DFT results

r2SCAN gives USbS (No. 139) a net moment of 0.90 μB per atom.

HSE06 gives α-Mg$_{2}$P$_{2}$O$_{7}$ (No. 14) a theoretical band gap of 7.28 eV.

SevenNet-l3i5 (machine-learned potential) predicts that BaIrPbO$_{6}$ (No. 149) has an elastic constant C44 of 30.74 GPa, a Poisson's ratio (Hill average) of 0.318, a longitudinal speed of sound in a polycrystal of 3.941 km/s, a transverse speed of sound in a polycrystal of 2.037 km/s and an elastic Debye temperature of 263.8 K.

HSE06 gives Y$_{2}$RePt$_{3}$Si$_{4}$ (No. 115) an energy of formation of -1.11 eV per atom.